| formula | space group | case | theory | remark | result |
|---|---|---|---|---|---|
| V11Ru | Immm, #71 | - | r2SCAN | - | volume 13.2 Å³/atom |
| MgRh2PtB | P4/mmm, #123 | neutral Rh vacancy (V_{Rh}), 30-atom cell, from the pure elements | SOGGA11 | doubtful: it includes the strain energy of another functional's geometry | formation energy 0.66 eV |
| IrB | Pnma, #62 | - | PBEsol | - | formation energy -0.21 eV/atom |
| (010) alpha-RuP4 surface | P2_1/c, #14 | 11.6 Å film | r²SCAN+rVV10 | - | ionization energy 5.36 eV |
| PdNi3GeSi | P3m1 | - | HSEsol | - | calculated band gap 0.00 eV |
| Ge8SnSe7 | Pm, #6 | middle pair | rVV10 | - | calculated gap between filled and empty levels 0.000 eV |
| L12 TaCo3 | - | Bi on the Ta site (Bi_{Ta}), 1 in 8 | r2SCAN | - | lattice constant a 3.618 Å; mean distance from the doped site to its 12 nearest neighbours 2.612 Å; change in volume per atom 1.453 % |
| (100) SrCuGaN surface | P4/nmm, #129 | 7.5 Å film | rev-vdW-DF2 | doubtful: it includes the strain energy of another functional's geometry | surface energy 1.08 J/m2 |